With rev-vdW-DF2, we obtain for the dissociation of adsorbed cyclo[CH(SiH)CHCHCHCH] into adsorbed Cp and SiH on the Si-terminated HfSi(210) surface (lattice parameters b < c < a) (remark: this method missed its lab check) an ETS − EIS, with the adsorbed reactant as initial state of 0.55 eV.

Calculations on the dissociation of adsorbed CH3OH into adsorbed CH2OH and H on Cl-precovered Mo(110) (8.9 Cl atoms per nm²) (1.12 nm² cell) with RPBE//rev-vdW-DF2 (remark: the layer rearranges into a higher form than its reference, and a lower one may exist; the reactant is unbound in this method, so this means little) yield an ETS − EIS, with the adsorbed reactant as initial state of 2.31 eV.

With optB88-vdW//rev-vdW-DF2, we obtain for splitting of CH3NCH2* into CH3N* + CH2* on the mixed cobalt/silicon-terminated CoSi2(110) surface (remark: the same calculation in rev-vdW-DF2 missed its lab check) an ETS − EIS, with the adsorbed reactant as initial state of 0.94 eV and an energy of the activated complex relative to the reactant in the gas phase of -1.04 eV.

With r2SCAN+rVV10//rev-vdW-DF2, we obtain for the reaction Ru(C6H6)(chd)* → Ru(cyclo[CH2CHCHCHCHCH])(C6H6)* + H* on Al-terminated RuAl(100) precovered with 14.9 Al per nm² (1.61 nm² cell, chd: 1,3-cyclohexadiene) (remark: the same calculation in rev-vdW-DF2 missed its lab check on clean surfaces' barriers; the barrier may be too high, as the path starts above the reactants' lowest state; the layer is metastable; the barrier may be too low, as DFT didn't follow the whole path) an ETS − EIS, with the adsorbed reactant as initial state of 0.66 eV, an energy of the activated complex relative to the reactant in the gas phase of -0.15 eV and a ΔEa,app (covered − clean), with gas-phase reference states of -0.45 eV.

Calculations on the elementary step Ni(CH3N(CH2)CH2CH2N(CH3)CH3)_ad → Ni_ad + CH3N(CH2)CH2CH2N(CH3)CH3_ad on aluminum-terminated Ni2Al3(10-11) with r2SCAN+rVV10//rev-vdW-DF2 (remark: the same calculation in rev-vdW-DF2 missed its lab check; the surface itself rearranges) yield an ETS − EIS, with the adsorbed reactant as initial state of 1.20 eV.

With rev-vdW-DF2, we obtain for the dissociation of adsorbed N2H4 into adsorbed NH2NH and H on Cl-precovered Ru(0001) (5.9 Cl atoms per nm²) (1.02 nm² cell) (remark: this method missed its lab check on clean surfaces' barriers) an ETS − EIS, with the adsorbed reactant as initial state of 1.19 eV, an activation energy of the reverse reaction from the separately adsorbed products of 1.21 eV and a ΔEa,app (covered − clean), with gas-phase reference states of 0.23 eV.

Calculations on CCOH* → CCO* + H* on Al/Cu-terminated η2-CuAl(001) (axes b < c < a) with RPBE//rev-vdW-DF2 yield an ETS − EIS, with the adsorbed reactant as initial state of 0.78 eV.

With RPBE//rev-vdW-DF2, we obtain for the dissociation of adsorbed SiF2CH3 into adsorbed SiFCH3 and F on Ni/Si-terminated NiSi(010) (b < a < c setting) an ETS − EIS, with the adsorbed reactant as initial state of 0.54 eV.